## Au1 Ga4 La2 Pd3 (P-4m2)
DFT (r2SCAN) results
lattice parameter a: 4.456 angstrom
lattice constant c: 10.04 angstrom

## MoNi14Ga (P4/mmm), neutral Ni vacancy (site 1 of 5), 32-atom cell, from the pure elements
DFT (PBEsol) results
defect formation enthalpy ΔHf: 1.49 eV